Compound; Symmetry; System; Functional; Remark; Result
monoclinic (P21/c) Hf0.5Zr0.5O2 with Sc on 12.5% of the cation sites and W on 6.25% of the cation sites; -; stress-free, one quasi-random Hf13Zr13Sc4W2O64 cell; LDA; not checked against measurements; energy referenced to the polar Pca21 structure -54.2 meV per formula unit
rhombohedral Sb2Te3; -; rhenium replacing antimony (ReSb); r²SCAN+rVV10; -; "nearest-neighbour Re–Te distance, charge state +1 2.74 Å; Re off-site displacement, q = +1 0.25 Å; nearest-neighbour Re–Te distance, charge state 0 2.69 Å; Re off-site displacement, q = 0 0.22 Å; nearest-neighbour Re–Te distance, charge state -1 2.67 Å; Re off-site displacement, q = -1 0.19 Å"
wurtzite ZnO; P63mc; vacancy of Zn next to interstitial H, net spin 1 μB at charge 0 and 0 μB at charge -1; r2SCAN; "depends on the cell's size; this method missed its lab check"; "(0/-1) level relative to the valence band maximum 0.21 eV; (0/-1) level's depth below the conduction band minimum 1.05 eV"
amorphous indium gallium zinc oxide with an atomic ratio of In:Ga:Zn = 1:3:6; -; In atom (bonded to 6 O at 2.15 to 2.28 Å), sample 5, generated by quenching, no defect introduced; r2SCAN; "such values missed their lab check, which had only other elements; a learned potential made the glass"; "nuclear quadrupole interaction constant C_Q(¹¹⁵In) 115 MHz; EFG tensor asymmetry 0.52"
rutile GeO2; P42/mnm, No. 136; nickel replacing germanium (NiGe), spin state with total moment 1 μB for defect charge -1 and 2 μB for defect charge -2; r2SCAN; such barriers missed their lab check, and real ones can be far lower; "classical electron capture barrier at charge -1 from the configuration coordinate diagram 0.01 eV; electron capture barrier from Marcus theory (initial charge state -1) 0.01 eV; classical hole capture barrier at charge -2 from the configuration coordinate diagram 0.24 eV; Marcus barrier for hole capture in charge state -2 0.19 eV"
wurtzite AlN; P63mc; B on Al's site next to Ga on Al's site, charge +1, spin 1/2, about C1 symmetry, nucleus: Al with 4 N at 1.87 to 1.90 Å, 1.9 Å from the atom with the most spin; PBEsol on HSE06 geometries; the isotropic part lacks core polarization; "²⁷Al isotropic hyperfine coupling constant -20.9 MHz; ²⁷Al dipolar hyperfine coupling b (A∥ = a_iso + 2b) 1.14 MHz"
gas-phase insertion Ti(CH3)2Cp2 + SiF2 → Ti(SiF2CH3)(CH3)Cp2; -; -; transition-state theory with Eckart tunneling on ωB97M-V//ωB97X-D3(BJ); "this method missed its lab check on rates; may be far slower at low pressure"; "base-10 logarithm of the limiting high-pressure rate constant k∞ in cm³ molecule⁻¹ s⁻¹ at 100 °C -18.1; base-10 logarithm of the limiting high-pressure rate constant k∞ in cm³ molecule⁻¹ s⁻¹ at 200 °C -17.5; base-10 logarithm of the limiting high-pressure rate constant k∞ in cm³ molecule⁻¹ s⁻¹ at 300 °C -17.1; base-10 logarithm of the limiting high-pressure rate constant k∞ in cm³ molecule⁻¹ s⁻¹ at 400 °C -16.8"
amorphous indium gallium zinc oxide with an atomic ratio of In:Ga:Zn = 1:4:1; -; "O atom (bonded to 3 Ga; 3.95 Å from the defect) at an O vacancy (charge +2; the missing O was bonded to 1 Ga and 2 Zn; nearest metals Ga at 2.2 Å, Zn at 2.4 Å, Zn at 2.6 Å, Ga at 3.2 Å and Ga at 3.5 Å)"; LAK on r²SCAN geometries; "such values missed their lab check; a learned potential made the glass; includes a lasting rearrangement of the glass"; C_Q(¹⁷O) 5.28 MHz
extra O atom at an interstitial site near the amorphous Al2O3/amorphous InGaZnO4 interface; -; 0.9 Å inside a-Al2O3 from interface 2, coordinated by 2 O (q = +2) or 3 Al (q = -2); HSE06; "one site in one model; the glass itself may hold the carrier; its depth differs with its charge; this method missed its lab check; includes rebonding"; ΔQ (+2/+1) 5.7 amu^½ Å
pristine monoclinic HfO2(001); -; "surface Hf atom (bonded to 6 O; 0.9 Å below the adsorbate-free surface's top heavy atom) beside reacted H2O2 (split into HO2 (on Hf) and H (on O)), coverage 0.95 × 10¹⁴ cm⁻²"; r²SCAN+rVV10; "the surface is metastable, as it has a lower form; other products may be lower"; "shortest Hf–O bond length 2.03 Å; maximum Hf–O bond length 2.22 Å"
monolayer of MoS2, then modified (added F: 2.9 per nm²); -; recoil ejection of MoF3S from the surface, kick along the outward normal to the group MoF3S as a whole, which has 1 Mo-S bond to the surface and whose Mo lies 1.57 Å below the highest atom, 1.40 nm² cell at 0 K, one trajectory after a recoil of 2.295 eV; r²SCAN molecular dynamics; -; "potential energy change ΔV at 37.46 fs along the trajectory 0.59 eV; potential energy change ΔV at 83.23 fs along the trajectory 1.32 eV; potential energy change ΔV at 158.42 fs along the trajectory 1.69 eV"
Cl-passivated Si(111) (one Cl per top-layer Si) after substitution of F for Cl at 7.8 nm⁻²; -; recoil ejection of F from the surface, fluorine at the very top of the slab, attached through 1 F–Si bond, recoiling perpendicularly outward, 0 K, 1.15 nm² cell; HSE06 on r²SCAN geometries; the same calculation in r2SCAN missed its lab check on differences between elements' cohesive energies; energy cost of removing a neutral fluorine atom with all atomic positions fixed 5.60 eV
amorphous gallium-zinc oxide (2:1 Ga:Zn); -; "H atom (neighbours Zn at 1.73 Å (which has 3 O), Ga at 1.76 Å (4 O); nearest O at 2.48 and 2.51 Å) at an O vacancy with one H 2.8 Å away (charge -1; as H on metal; the missing O was bonded to 2 Ga and 1 Zn; the metals nearest to the vacant site are Ga at 1.5 Å, Ga at 1.5 Å, Zn at 2.6 Å, Ga at 3.5 Å and Zn at 3.5 Å)"; HSE06 on r²SCAN geometries; "such values missed their lab check, which had only other elements; a learned potential made the glass; metals trap two of the electrons"; "nuclear quadrupole coupling constant C_Q of ²H -0.036 MHz; EFG tensor asymmetry 0.80"
non-crystalline Si2N2O with functional groups at areal densities of 1.7 nm⁻² (NH2), 3.4 nm⁻² (OH) and 3.4 nm⁻² (NH); -; etch step (*NH)2(*O)SiF + HCl(g) → (*NH)2SiClF + *OH (HCl breaking the Si-O back bond), site: Si, initial bonds (Å): F 1.59, O 1.64, N 1.69, N 1.71, bond broken: 1.64 Å, cell area: 1.18 nm²; rev-vdW-DF2//r²SCAN+rVV10; "r2SCAN+rVV10 missed its lab check on barriers; a higher saddle may lie on the way; a proton is already shared or passed in the adsorbed state; its edge-sharing tetrahedra may be unusually reactive; one patch of a glass that a learned potential made; one site of one small amorphous model; the surface is metastable, as it has a lower form"; barrier height ΔE‡ above the adsorbed pre-reaction complex 1.79 eV
OH/H2O-terminated GaN(0001) (3:1 ratio, one ligand on every top Ga); -; etch step *Ga + *OH + HF(g) + HF(g) → *Ga-F + HF(g) + H2O(g) (HF turning OH into H2O, with a second HF as the proton's relay), 1.05 nm² surface cell; HSE06-D3(BJ)//r²SCAN+rVV10; "not checked against measurements; a higher saddle may lie on the way; the polar slab has an unscreened field; the saddle covers only a later part of the step; the saddle may be that of another motion; the surface is metastable, as it has a lower form"; "activation energy barrier, intermediate as reference 0.49 eV; ΔETS (relative to the separated reactants) -1.00 eV; Ea,overall (largest rise from any state to a later one, incl. desorption) 1.24 eV"
IrAl; Pm-3m; Y on Ir's site; RPBE on r²SCAN geometries; "not checked against measurements; may not be converged with the cell's size"; solution energy of Y relative to bulk Y and bulk Ir 3.29 eV
amorphous gallium-zinc oxide (1:2 Ga:Zn); -; "Ga atom (bonded to 4 O; 3.22 Å from the defect) at interstitial H (charge +1; as a hydroxyl; nearest metals Zn at 2.3 Å, Zn at 2.4 Å, Ga at 2.6 Å, Zn at 2.7 Å and Zn at 3.1 Å)"; r2SCAN; "such values missed their lab check; a learned potential made the glass; includes a lasting rearrangement of the glass; the sign means little, as η is near 1"; "nuclear quadrupole coupling constant C_Q of ⁷¹Ga -25.4 MHz; EFG tensor asymmetry 0.95"
bare Ru(0001); -; Mo atom (bonded to 4 N, and to Ru of the surface) of intact adsorbed Mo(NtBu)2(NMe2)2, coverage 0.63 per nm²; r²SCAN on r²SCAN+rVV10 geometries; partly dissociated, with a bond stretched by over 18%; "Bader charge on Mo in the ground state 1.69 e; Bader charge on core-ionised Mo, counting the hole's positive charge 1.26 e; Bader electron gain ΔN of the adsorbate in response to core ionization (overestimates the transferred charge) 1.13"
a free-standing (001) film of 6 cation layers cut from monoclinic (P21/c) Hf0.5Zr0.5O2; -; Hf and Zr in alternate planes, 2×1 cell, bare, doped with 1 La for Hf and 1 F for O per 53 Å² cell, dopants in the second cation layer at the face with the lower vacuum level before doping; one-shot HSE06 on r²SCAN+rVV10 orbitals and geometries; "not checked against measurements; the k-mesh can miss a band edge"; "IP (face with the higher vacuum level prior to doping) 8.72 eV; ionization potential, face with the lower vacuum level before doping 8.83 eV; electron affinity at the face with the higher pre-doping vacuum level 3.22 eV; χ, face with the lower vacuum level pre-doping 3.33 eV; calculated E_gap (counting any surface states) 5.50 eV"
amorphous gallium-zinc oxide (1:1 Ga:Zn); -; "Zn atom (bonded to 4 O; 2.69 Å from the defect) at interstitial H (charge +1; as a hydroxyl; nearest metals Zn at 2.3 Å, Ga at 2.3 Å, Zn at 2.4 Å, Ga at 2.6 Å and Ga at 2.6 Å)"; HSE06 on r²SCAN geometries; "such values missed their lab check; a learned potential made the glass; the sign means little, as η is near 1"; ⁶⁷Zn quadrupole coupling C_Q (eQV_zz/h) 29.5 MHz
amorphous In-Zn oxide (In:Zn = 1:2); -; "O atom (bonded to 4 Zn; 3.17 Å from the defect) at interstitial H (charge +1; as a hydroxyl; nearest metals Zn at 2.5 Å, Zn at 2.6 Å, Zn at 2.6 Å, Zn at 2.7 Å and Zn at 2.9 Å)"; LAK on r²SCAN geometries; "such values missed their lab check; a learned potential made the glass"; C_Q(¹⁷O) 2.03 MHz
Mo_6 on clean α-MoO3(010); -; lowest-lying isomer found, unreacted with the support; rev-vdW-DF2; "the same calculation in r2SCAN+rVV10 missed its lab check; an atom lies within the surface; a larger cell may hold a lower, longer shape"; "energy gain per atom on clustering of isolated adatoms (positive if clustering is favourable) 0.23 eV; binding energy of one atom to the rest of the adsorbed cluster, relative to an isolated adatom (positive if bound) -0.37 eV; formation energy per atom relative to the bulk metal 1.10 eV; energy released per atom on forming the adsorbed cluster from free gas-phase atoms (positive if exothermic) 5.66 eV; dissociation energy into adsorbed 3-atom and 3-atom clusters -0.93 eV"
amorphous indium-gallium oxide (1:2 In:Ga); -; "Ga atom (neighbours O at 1.83, 1.85, 1.89 and 1.91 Å; nearest metal Ga at 3.04 Å; 3.76 Å from the defect) at an O vacancy (charge +2; the missing O was bonded to 1 In and 2 Ga; nearest metals In at 2.1 Å, Ga at 2.2 Å, Ga at 2.4 Å, Ga at 3.0 Å and Ga at 3.7 Å)"; r2SCAN; "such values missed their lab check; a learned potential made the glass; includes a lasting rearrangement of the glass"; "nuclear quadrupole coupling constant C_Q of ⁷¹Ga 24.7 MHz; EFG tensor asymmetry 0.33"
amorphous In-Ga-Zn oxide (In:Ga:Zn = 2:3:1); -; "In atom (bonded to 6 O; 3.13 Å from the defect) at interstitial H (charge -1; as a hydroxyl; nearest metals Ga at 2.3 Å, In at 2.7 Å, In at 2.8 Å, In at 3.1 Å and Ga at 3.2 Å)"; r2SCAN; "not checked against measurements; a learned potential made the glass; it may ionize in a larger cell; metals trap two of the electrons, and in HSE06 such forms are almost never as stable as charge +1; without the cell's charged background, about 0.2 eV higher per unit of positive charge; with the core hole its sign may differ"; "initial-state In 1s binding energy relative to the average for indium in the defect-free film 0.26 eV; initial-state In 1s core-level shift (CLS) from the same atom's binding energy in the pristine structure -0.21 eV"